Computed values

At the r2SCAN+rVV10 level, Cu2MgSnTe4 (space group I-42m) shows an energy above the hull (EAH) of 28 meV/atom, a cohesive energy per atom of 3.30 eV atom⁻¹, a mass density of 5.49 g/cm3 and a formation energy with SOC of -0.349 eV atom⁻¹.

At the r2SCAN+rVV10 level, C₁₇H₁₂F₄O (space group #2) shows a formation energy per atom of -0.2 eV atom⁻¹.

At the r2SCAN level, BiGaIn₅ (space group #123) shows a CIELAB lightness L* of 93, a redness (a*) of 2, a CIE b* of 1 and a metric chroma C*ab of 2.

According to r2SCAN, LaO₃Pt (space group #12) has an energy above the hull (EAH) of 52 meV/atom, a cohesive energy per atom of 5.81 eV atom⁻¹, a mass density of 9.32 g/cm3 and a formation energy with SOC of -2.194 eV atom⁻¹.

According to r2SCAN, BiHf₂Zr (space group #123) has a plasma frequency of 3.46 eV, an rms band velocity at the Fermi level of 3.31 ×10⁵ m/s, a product of resistivity and mean free path of 14.4 ×10⁻¹⁶ Ω m², a smallest intraband plasma frequency of 3.34 eV, a Drude plasma energy (maximum over directions) of 3.69 eV and a resistivity–mean free path product along the best axis of 13.9 ×10⁻¹⁶ Ω m².

At the r2SCAN+rVV10 level, F₁₂Sb₂Sr (space group #2) shows an EFG tensor eigenvalue Vzz for Sr of -2.74 ×10²¹ V/m², an EFG asymmetry parameter η at the Sr site of 0.51, a Sr NQCC (absolute value) of 20.2 MHz, a highest NQR transition frequency for Sr of 3.30 MHz, an EFG tensor eigenvalue Vzz for Sb of 3.56 ×10²¹ V/m² and an EFG asymmetry parameter η at the Sb site of 0.61.

According to r2SCAN+U+rVV10, CsI₄InMn (space group #11) has an energy above the hull (EAH) of 50 meV/atom, a mass density of 4.47 g/cm3 and a formation energy with SOC of -0.981 eV atom⁻¹.

According to r2SCAN+rVV10 shifted to the HSE06 gap, AgCl₆Cs₂H (space group #136) has an index of refraction at 589 nm for light polarized perpendicular to the c-axis of 2.69 and an index of refraction for c-polarized light (589 nm) of 2.70.

According to r2SCAN+U, MnO₄Rh₂ (space group #227) has a linear pressure coefficient of Eg of 4.5 meV/GPa, a theoretical band gap volume deformation potential of -0.85 eV, a theoretical direct band gap deformation potential ∂Eg,dir/∂ln V of -0.85 eV, a d ln μ/d ln V of the magnetic moment μ of 0.16 and a bulk modulus under hydrostatic loading of 189 GPa.

According to r2SCAN, H₇K₂Ta (space group #15) has an electron effective mass along the c axis of 0.51 m0 and an electron effective mass along b of 17 m0.

At the r2SCAN shifted to the HSE06 gap level, CaCr₂O₇ (space group #4) shows a long-wavelength limit of the optical refractive index n∞ of 1.92, an ε∞ of 3.70, a refractive index n (λ = 589 nm) of 2.00, an optical birefringence (λ → ∞) of 0.043, a refractive-index anisotropy at 589 nm of 0.037 and an Abbe's number of 16.

According to r2SCAN, F₆LiRbSi (space group #149) has a density-of-states mass of conduction electrons of 0.65 m0, an effective density of states in the conduction band at 300 K of 1.3e+19 per cm³, a gap to the next-higher conduction band of 3.11 eV, an effective mass of holes of 37 m0, a valence-band density-of-states effective mass of 35 m0 and a valence-band effective DOS at 300 K of 5.1e+21 per cm³.

According to r2SCAN, SrCaAg2F6 (space group P21/c) has a VB1–VB2 splitting of 0.00 eV.

At the r2SCAN level, Rh12Ir3Cu (space group P4/mmm) shows a free-carrier plasma energy without interband screening of 5.67 eV, a lowest unscreened intraband plasma energy over electric-field directions of 4.60 eV, a lowest plasmon energy ħω_pl of 9.04 eV, a Q_LSP (−ε′/ε″) at 633 nm of 1.0, a solar absorptance of an opaque sample of 17 % and a daylight transmission at 10 nm thickness of 10 %.

At the r2SCAN level, Cl₃H₆O₆Rb₃Te (space group #167) shows a mean Bader atomic volume of rubidium of 28.5 Å3, a mean Bader atomic volume of hydrogen of 1.9 Å3, a mean Bader atomic volume of tellurium of 8.5 Å3, a mean Bader atomic volume of chlorine of 36.7 Å3 and a mean Bader atomic volume of oxygen of 17.5 Å3.

At the r2SCAN+rVV10 level, hydrophilite (CaCl₂) shows an electron effective mass along the c axis of 0.62 m0, an electron effective mass along b of 1.3 m0 and an electron effective mass along a of 1.3 m0.